Simulation summary

DD-PBE0 on HSE06 geometries run on diamond cubic Si (Fd-3m), interstitial B, charge 0, spin 1/2, about Cs symmetry, nucleus: Si with 4 Si at 2.33 to 2.36 Å, 3.26 Å from the atom with the most spin (remark: this charge is never the stable one; the isotropic part lacks core polarization) finished: isotropic part of the ²⁹Si hyperfine tensor = -68.0 MHz, anisotropic ²⁹Si hyperfine constant b (A∥ = a + 2b) = -16.6 MHz